First-principles data

Ni₃Al₂Ge (No. 63) by r²SCAN → volume 11.8 Å³ per atom
P/Cl co-doped ZnTe (P: 10^18.3 cm⁻³, Cl: 10^17 cm⁻³, growth temperature: 625 °C, anion share: 0.8) by r2SCAN → log10 of the hole concentration in cm⁻³ 18.25, acceptor binding energy 0.0447 eV, chemical potential excess over saturation 0.259 eV
Pd₂Ag₄Au₃ (No. 12) by r2SCAN+rVV10 → volume 16.4 Å³ per atom
RbLiSe (No. 129) by r2SCAN+rVV10 → ΔH_f -1.39 eV/atom
Mg₂CuIn (No. 123) by r²SCAN → net magnetization 0.00 μ_B/atom
HfPtGe(110) surface (No. 62) by r²SCAN → work function φ 4.49 eV
Cs2PbI2Cl2 (I4/mmm) by r2SCAN+rVV10, with faces that a learned potential relaxed and DFT didn't → nanoparticle formation energy ΔE_f at a size of 5 nm, using slab models relaxed only with a machine-learned interatomic potential -1.624 eV/atom
Y3InN (Pm-3m), (110) surface by GGA-PBE → work function φ 2.65 eV
MgTaN2 (R-3m) by r²SCAN → net magnetization 0.00 μ_B/atom
HfO2: monoclinic HfO2 with 3 C, 1 F and 1 H added, and 3 O removed, in charge state +2, structure b155f9 by PBEsol → energy relative to the initial configuration -0.36 eV
Ti₃As₄Se₂S₄ (No. 164) by r²SCAN → volumetric mass density 4.14 g/cm^3, energy relative to competing phases 0 meV/atom, cohesive energy (E_coh) 4.25 eV/atom, N(E_F) 0.19 per eV per atom
MgRhSn (No. 62) by GGA-PBEsol → ΔH_f -0.49 eV/atom
PbLaCuS₃ (No. 62) by r2SCAN+rVV10 → ΔH_f -1.36 eV/atom
CaHPO₄ (No. 4) by GGA-PBEsol → calculated minimum direct band gap 5.59 eV
CePdSi3 (I4mm) by r²SCAN → ΔH_f -0.69 eV/atom
Tl₂AgTaTe₄ (No. 121) by r2SCAN+rVV10 → volume 31.6 Å³ per atom
Ca(OH)I (Pnma) by an optimally tuned hybrid with spin-orbit coupling → calculated band gap 6.01 eV
Zr₁₁Te₈(001) surface (No. 10) by r2SCAN+rVV10 → γ_surf 1.12 J/m2
Cs₂NiCuAs₂(010) surface (No. 26), alternate slab termination by r²SCAN → work function φ 2.27 eV
ThIrGe3 (I4mm) by r2SCAN+rVV10 → net magnetization 0.00 μ_B/atom
La₃Si(101) surface (No. 139) by GGA-PBE → work function φ 2.66 eV
LaPtSi (No. 109) by r²SCAN → volume 22.2 Å³ per atom
Re₄Te₃Se₅ (No. 1), interstitial H atom by r2SCAN+rVV10, against HSE06's band edges → donor energy level below the bottom of the conduction band 0.54 eV, acceptor level of interstitial hydrogen above the valence-band maximum 0.91 eV, deepest defect energy level (above the VBM or below the CBM, whichever is closer) 0.54 eV
Ba₂CuAu (No. 38) by GGA-PBE → net magnetization 0.00 μ_B/atom
+0.4%-strained InSb by GGA-PBEsol → excess energy over the binary phases 0.0 meV/atom
corundum-type Mg4Ta2O9 (P-3c1) by G0W0 from r2SCAN → minimum direct G0W0 band gap (r2SCAN starting point) 6.94 eV, energy difference between the lowest direct and fundamental quasiparticle gaps (G₀W₀, r²SCAN starting point) 0.00 eV
LaCu(101) surface (No. 62) by RPBE → RPBE ΔE_ads(*N) -1.98 eV
Ba₃In₂O₅Se (No. 123) by r²SCAN → net magnetization 0.00 μ_B/atom
epsilon-NiIn(0001) surface (No. 191) by RPBE → RPBE ΔE_ads(*H) -0.69 eV, E_ads of CO (RPBE) -1.60 eV, RPBE adsorption energy difference ΔE_H − ΔE_CO 0.91 eV
Cd₂(PO₄)(OH) (No. 2), gap: HSE06, wavelength: 589, thickness: 500 by r2SCAN+rVV10 with independent particles and HSE06's gap → high-frequency dielectric constant ε_∞ in the independent-particle approximation 2.89
Li₅TcO₆ (No. 12) by HSE → calculated band gap 2.58 eV
Pb impurity in Ag at 375 °C by PBEsol barriers and modes in the five-frequency model → log₁₀ solute diffusivity (cm²/s) -13.88